Calculated properties

Formula  Case  Method  Remark  Activation barrier relative to the adsorbed reactant [eV]  Activation barrier for the back reaction starting from separately adsorbed products [eV]  Coverage-induced shift of the transition-state energy from its clean-surface value, both relative to the gas phase [eV]
N₂H₄* → NH₂NH* + H* on Mo(110) already carrying 10.7 × 10¹⁴ F adatoms/cm²  1.12 nm² cell  optB88-vdW//rev-vdW-DF2  the same calculation in rev-vdW-DF2 missed its lab check on clean surfaces' barriers; the layer has a lower arrangement that the search missed; the layer rearranges into a higher form than its reference, and a lower one may exist  1.19  1.81  0.09